crystal, space group, system, theory, result
W4MoGe5Si5, P1, "Al substituting for Ge (next to 2 Ge, 3 Si and 5 W), 1 in 10", DFT-r2SCAN, "near-Fermi-level density of states (DOS, window half-width ≈ 0.4 eV) 0.198 states/eV per atom"
Al16Ru7Ti6, Fm-3m, -, DFT-PBEsol, "near-Fermi-level density of states (DOS, window half-width ≈ 0.4 eV) 0.758 states/eV per atom"
Ag2Cu5Al5, P3m1, "neutral Ag vacancy (next to 9 Ag and 3 Al), 48-atom cell", DFT-r2SCAN, "near-Fermi-level density of states (DOS, window half-width ≈ 0.4 eV) 0.306 states/eV per atom"
AlFe2Ge, Pm-3m, -, DFT-r2SCAN, "near-Fermi-level density of states (DOS, window half-width ≈ 0.4 eV) 0.868 states/eV per atom"
MnAgZn, P4/nmm, -, vdW-DF2, "near-Fermi-level density of states (DOS, window half-width ≈ 0.4 eV) 0.623 states/eV per atom"
IrCr3, Pm-3n, -, DFT-r2SCAN, "near-Fermi-level density of states (DOS, window half-width ≈ 0.4 eV) 1.320 states/eV per atom"
Pd4IrMg5, P4/mmm, -, SOGGA, "near-Fermi-level density of states (DOS, window half-width ≈ 0.4 eV) 0.331 states/eV per atom"
Ga2Pt2Ba, P4/nmm, -, DFT-PBEsol, "near-Fermi-level density of states (DOS, window half-width ≈ 0.4 eV) 0.537 states/eV per atom"
Ti5In6, Immm, -, HISS, "near-Fermi-level density of states (DOS, window half-width ≈ 0.4 eV) 0.444 states/eV per atom"
InTi2N, P6_3/mmc, "rhodium atom occupying an indium lattice site (Rh_In), 1 in 8", DFT-PBEsol, "near-Fermi-level density of states (DOS, window half-width ≈ 0.4 eV) 0.510 states/eV per atom"
Ta4C2SiGe, P-6m2, "neutral germanium-on-silicon antisite defect (Ge_Si), 32-atom cell", MGGAC, "near-Fermi-level density of states (DOS, window half-width ≈ 0.4 eV) 0.316 states/eV per atom"
Cu7Ge, Immm, -, DFT-HSE06, "near-Fermi-level density of states (DOS, window half-width ≈ 0.4 eV) 0.209 states/eV per atom"
Al2Zn4Ca, I4/mmm, "cadmium atom occupying an aluminum lattice site (Cd_Al), 1 in 8", DFT (LDA), "near-Fermi-level density of states (DOS, window half-width ≈ 0.4 eV) 0.364 states/eV per atom"
α-tantalum hemicarbide, P-3m1, "sodium atom occupying a tantalum lattice site (Na_Ta), 1 in 18", r2SCAN+SOC, "near-Fermi-level density of states (DOS, window half-width ≈ 0.4 eV) 0.302 states/eV per atom"
Ga4Ca, I4/mmm, "lanthanum atom occupying a calcium lattice site (La_Ca), 1 in 9", DFT (LDA), "near-Fermi-level density of states (DOS, window half-width ≈ 0.4 eV) 0.263 states/eV per atom"
AlNb2C MAX phase, P6_3/mmc, "iron atom occupying a niobium lattice site (Fe_Nb), 1 in 16", DFT-HSE06, "near-Fermi-level density of states (DOS, window half-width ≈ 0.4 eV) 0.286 states/eV per atom; near-EF spin polarization -4.32 %; total spin magnetic moment of the cell 3.706 Bohr magnetons; largest local magnetic moment (spin contribution) 3.369 Bohr magnetons"